Sn(NH2OH)2(H2O)2²⁺ (aq), distorted seesaw, singlet, ligand bound by 2 O on N, protonated at amine N ×2; ligand, in any protonation state: hydroxylamine
functional: ωB97M-V/SMD//B3LYP-D4 with no outer waters
lowest Wiberg bond order from Sn to the ligand's O on N: 0.47
highest Wiberg bond order from Sn to the ligand's O on N: 0.50
WBI_min(Sn–OH2): 0.20
max. WBI(Sn–OH2): 0.25